Calculated properties

When interstitial Sb (Sbᵢ) diffusion in zinc blende ZnS (1- charge state) is calculated with DFT-r2SCAN (remark: In r2SCAN a form with the displaced host atom further from the guest, or the host further rearranged, lies up to 0.2 eV below the lowest compact form; this method missed its lab check), the migration barrier (in all three dimensions) is 0.47 eV. We ran DFT-r2SCAN on interstitial Ar (Arᵢ) diffusion in CdTe (neutral charge state) and found that its migration barrier (in all three dimensions) is 0.92 eV. When interstitial Al (Alᵢ) diffusion in ZnSe (1+ charge state) is calculated with RPA+ on r²SCAN's orbitals (remark: this method missed its lab check), the migration barrier (in all three dimensions) is 0.82 eV. We ran DFT-HSE06 on interstitial Ti (Tiᵢ) diffusion in AlN (2+ charge state, unpaired electrons: 2) (remark: r2SCAN's barrier changed by +0.32 eV from the smaller supercell to the larger, so it may not be converged in the cell's size; The lowest form's or the saddle's largest moves, in the smaller cell and then in HSE06, add up to over 0.8 Å, so HSE06's value is less sure) and found that its migration barrier (within the (0 0 1) plane) is 2.27 eV. When Eu migration by the vacancy mechanism in Eu2SiS4 (space group P21/m) (charge: 2, path: the easiest) is calculated with r²SCAN on a learned potential's paths, the migration barrier is 1.13 eV. We ran RPA+ on HSE06's orbitals on H migration by the interstitial mechanism in LaAlO3 (rhombohedral, charge -1) (remark: this method missed its lab check) and found that its migration barrier (within the (0 0 1) plane) is 1.17 eV. When O vacancy (V_O) diffusion in ZnO (2+ charge state) is calculated with DFT-HSE06 (remark: not checked against measurements), the migration barrier (one hop, over the second shortest distance, 3.24 Å) is 1.34 eV. When interstitial N (Nᵢ) diffusion in Si (1- charge state) is calculated with DFT-r2SCAN, the migration barrier (in all three dimensions) is 0.46 eV.